DFT results

(1 0 0)-oriented ordered Ba<sub>0.25</sub>Sr<sub>0.75</sub>O surface (space group Pm-3m), Sr<sub>2</sub>O<sub>2</sub> termination above BaSrO<sub>2</sub>, from the bulk band edges | r2SCAN | electron affinity: 0.62 eV
Mg2MnTe3 (space group Cc), (010) surface, ending in MgMnTe2 over MgMnTe2, from the bulk band edges | HSE06 | electron affinity: 3.06 eV
(0 1 3)-oriented BaSm<sub>2</sub>CoO<sub>5</sub> surface (space group Immm), O termination above O and Sm, from the bulk band edges | r²SCAN+U (remark: 4f levels left out) | electron affinity: 1.75 eV
CaTa<sub>2</sub>O<sub>6</sub> (calcium metatantalate) (space group Pnma), (2 0 1) surface, 2 O termination above 2 O and Ca, from the bulk band edges | HSE06 | electron affinity: 2.40 eV
(1 1 2)-oriented PbZr<sub>3</sub>O<sub>8</sub> surface (space group I-42m), 2 O termination above 2 O and PbZr<sub>3</sub>, from the bulk band edges | HSE06 | electron affinity: 4.34 eV
(1 0 0)-oriented Ba<sub>2</sub>SrBN<sub>3</sub> surface (space group P4/mmm), half a plane of Ba<sub>2</sub>N termination above SrBN<sub>2</sub>, from the bulk band edges | HSE06 (remark: The ionisation energy lies outside the usual range, so it may be wrong) | electron affinity: -0.08 eV
SrLaGaS4 (space group No. 11), (010) facet, outermost layer S, subsurface SrLaGaS2, from the bulk band edges | r²SCAN+rVV10 | electron affinity: 4.07 eV
Ba<sub>5</sub>Bi<sub>2</sub>O<sub>9</sub>(O<sub>2</sub>) (space group C2), (0 0 1) surface, half a plane of O termination above Ba, O and O, from the bulk band edges | HSE06 | electron affinity: 1.31 eV